crystal; space group; functional; result
LuNiSi₃; Cmmm; r2SCAN; "density 6.76 g/cm³; energy above competing phases -21 meV/atom; cohesive energy 5.27 eV/atom; states at Fermi level 0.23 per eV per atom"
HoCu3Cl6; P31m; r2SCAN; "density 3.96 g/cm³; energy above competing phases 47 meV/atom"
Ra2LaI2Br5; P21/m; r2SCAN+rVV10; formation energy -2.27 eV/atom
KTaSiO5; Pba2; HSE06; "theoretical least direct gap 4.92 eV; theoretical band gap with spin-orbit coupling 4.86 eV"